Within DFT-PBEsol, Hf3Zn [P4/mmm] is found to have an elastic constant C13 of 102.1 GPa, an elastic constant C33 of 138.1 GPa, an elastic constant C44 of 89.91 GPa, a Drude plasma energy (mean over directions) of 4.433 eV, a Drude plasma energy (in the basal plane) of 4.942 eV and a Drude plasma energy (along c) of 3.178 eV.
Within DFT (LDA), BrHIY [R3m] is found to have an elastic constant C13 of 10.45 GPa, an elastic constant C33 of 40.15 GPa, an elastic constant C44 of 9.58 GPa and a Poisson's ratio (Hill average) of 0.241.
Within DFT-PBEsol, CuRhW2 [I4/mmm] is found to have an elastic constant C13 of 214.4 GPa, an elastic constant C33 of 388.7 GPa, an elastic constant C44 of 140.5 GPa, a Drude plasma energy (mean over directions) of 5.641 eV, a Drude plasma energy (in the basal plane) of 6.273 eV and a Drude plasma energy (along c) of 4.097 eV.
AuCuPt2 [I4/mmm] was studied in DFT-PBEsol, where its elastic constant C13 equals 195.9 GPa, its elastic constant C33 equals 270.4 GPa, its elastic constant C44 equals 62.84 GPa, its Drude plasma energy (mean over directions) equals 5.853 eV, its Drude plasma energy (in the basal plane) equals 5.839 eV and its Drude plasma energy (along c) equals 5.883 eV.
BiMn2 [P4/nmm] was studied in hybrid DFT (HSE06) (remark: not the ground state), where its elastic constant C13 equals 35.14 GPa, its elastic constant C33 equals 98.17 GPa, its elastic constant C44 equals 13.23 GPa, its largest spin moment on one atom equals 4.541 μB, its Poisson's ratio (Hill average) equals 0.314 and its longitudinal speed of sound in a polycrystal equals 3.231 km/s.
Within WC, AlAsSZn [R3m] is found to have an elastic constant C13 of 40.26 GPa, an elastic constant C33 of 133.9 GPa, an elastic constant C44 of 29.63 GPa, a Poisson's ratio (Hill average) of 0.291, a longitudinal speed of sound in a polycrystal of 5.500 km/s and a transverse speed of sound in a polycrystal of 2.988 km/s.
Within optB88-vdW, Al2PtRu [P4/mmm] is found to have an elastic constant C13 of 142.5 GPa, an elastic constant C33 of 305.0 GPa, an elastic constant C44 of 103.6 GPa, a Poisson's ratio (Hill average) of 0.280, a longitudinal speed of sound in a polycrystal of 5.715 km/s and a transverse speed of sound in a polycrystal of 3.158 km/s.
Within rVV10, CrGa2Se4 [P-3m1] is found to have an elastic constant C13 of 20.01 GPa, an elastic constant C33 of 61.78 GPa, an elastic constant C44 of 8.61 GPa, a largest spin moment on one atom of 3.368 μB and a Poisson's ratio (Hill average) of 0.345.